Simulation summary

(11-20) Pt2NiCuAl6 surface (P3m1), slab thickness = 4.1 Å
functional: LDA
work function: 4.68 eV

(100) Ca2Pd3Sb2 surface (C2/m), slab thickness = 5.0 Å
functional: r2SCAN+SOC
work function: 3.72 eV

(100) Ca2LaIr surface (Pnma), slab thickness = 7.5 Å
functional: vdW-DF-cx
work function: 1.47 eV

W5Mo4, (100) film, about 9 Å thick, with Co for the outermost W
functional: BLYP
work function: 3.54 eV

AgTeI (C2/m), (010) surface, 10.5 Å film
functional: HSE06
work function: 5.79 eV

(100) SrAg2SbAs surface (P4/nmm), slab thickness = 9.2 Å
functional: HISS
work function: 4.55 eV

Mg2Ni3P (P63/mmc), (10-10) surface, 8.5 Å film
functional: BEEF-vdW
work function: 4.20 eV

(11-20) SrLaAg2Ge2 surface (P-3m1), slab thickness = 6.8 Å
functional: r2SCAN+SOC
work function: 3.73 eV

NbWMo (C2/m), (100) surface, 7.8 Å film
functional: r2SCAN+SOC
work function: 3.99 eV

(110) Ta8Au surface (I4/mmm), slab thickness = 13.6 Å
functional: r2SCAN+SOC
work function: 4.79 eV

TiSn2Pt2Se10, neutral selenium vacancy (VSe) (next to 1 Pt and 2 Sn) in a sheet, supercell of 30 atoms
functional: HSE06
work function: 5.16 eV

(101) Rh5Zn surface (P4/mmm), slab thickness = 5.2 Å
functional: HSE06
work function: 4.72 eV

(100) PdGa3 surface (Cmcm), slab thickness = 8.5 Å
functional: MS1
work function: 4.04 eV

Ca4PtAu, (101)-oriented slab, ~12 Å thick ({111} of the parent cubic lattice)
functional: r2SCAN
work function: 2.73 eV

(010) HfZr2Ti2N5 surface (Immm), slab thickness = 8.9 Å
functional: SCAN+rVV10
work function: 2.36 eV

(010) Ti5CrN6 surface (C2/m), slab thickness = 13.3 Å
functional: PBEsol
remark: not the ground state
work function: 3.38 eV

(110) VRuGa surface (I4mm), slab thickness = 10.6 Å
functional: r2SCAN
work function: 4.76 eV

TiNiCu2, (010)-oriented slab, ≈8-Å-thick layer with the outermost Cu substituted by Pt, indices in the ordered crystal's lattice basis
functional: mBEEF
remark: doubtful: the cells may differ in a second way, such as a distortion that only some of them made, so their differences needn't come from the stated change
work function: 4.85 eV

Mn2Fe (C2/c), (001) surface, 3.9 Å film
functional: PBEsol
work function: 5.17 eV

Cu2PSe4 (I-42m), (101) surface, 4.8 Å film
functional: PBEsol
work function: 5.37 eV

(110) Cs2BiF6 surface (Fm-3m), slab thickness = 9.9 Å
functional: r2SCAN+SOC
work function: 5.76 eV

(101) V2Pt3Zn surface (P4/mmm), slab thickness = 10.6 Å
functional: r2SCAN
remark: doubtful
work function: 4.39 eV

Co3Al2B2 (Cmmm), (100) surface, 5.8 Å film
functional: r2SCAN
remark: doubtful: the cells may differ in a second way, such as a distortion that only some of them made, so their differences needn't come from the stated change
work function: 4.47 eV

ScIrAl2, (001)-oriented slab, ≈14-Å-thick layer with the outermost Al substituted by Tl, indices in the ordered crystal's lattice basis
functional: rev-vdW-DF2
work function: 4.16 eV

CrRh2, (10-10) film, about 12 Å thick
functional: PBEsol
work function: 4.90 eV

BaSrCuGe, (11-20)-oriented slab, ≈9-Å-thick layer with the outermost Ba substituted by Ca, indices in the ordered crystal's lattice basis
functional: SOGGA
work function: 2.95 eV

(101) Ta5Cu4Ge4 surface (I4/m), slab thickness = 10.3 Å
functional: HSE12s
work function: 4.24 eV

NiAu2Zn, (110)-oriented slab, approximately 8 Å thick, with Pd on the outermost Au sites
functional: HSE06
work function: 4.66 eV

(0001) Pt7Pd2 surface (P-31m), slab thickness = 13.5 Å
functional: HISS
work function: 6.00 eV

(110) B19 WIr surface, slab thickness = 8.2 Å
functional: vdW-DF-C09
work function: 4.17 eV

IrN2 (P21/c), (001) surface, 6.9 Å film
functional: SCAN
work function: 4.73 eV

(10-10) LaRh2 surface (P6_3/mmc), slab thickness = 13.9 Å
functional: rev-vdW-DF2
work function: 3.00 eV